Computed values

At the r2SCAN+rVV10 level, Zn2NiAg (P4/mmm) shows a cell volume per atom of 13.3 Å³/atom.
According to r²SCAN, Zn3CdSe4 (Pm) (on the lattice of MgZn3Se4) (remark: without LO-TO splitting) has an ω_max(Γ) of 233 cm-1.
According to N12, Al3RuTa2 (R-3m) has a theoretical band gap of 0.00 eV.
According to LDA, NiFeAs (P-62m) (remark: not the ground state) has a total magnetic moment per atom of 0.80 μ_B/atom.
At the r2SCAN+D3(BJ) level, TlAlSSe (Pm) shows a mass density of 5.386 g/cm³, a nearest-neighbor distance averaged over all atoms of 2.450 Å, a cell parameter a of 6.747 Å, a cell parameter along the b axis of 3.839 Å, a c-axis lattice parameter of 8.499 Å and a ∠(a, c) of the conventional cell of 106.4 °.
At the MACE-MPA-0 (machine-learned potential) level, In2PBi (I-42d) (remark: without LO-TO splitting) shows an ω_max(Γ) of 277 cm-1.
According to r2SCAN+SOC, SnCdCu2Te4 (I-42m) (remark: doubtful: it includes the strain energy of another functional's geometry) has an E_form of -0.27 eV/atom.
According to r²SCAN, In4BAs5 (R3m) has a cell volume per atom of 25.7 Å³/atom.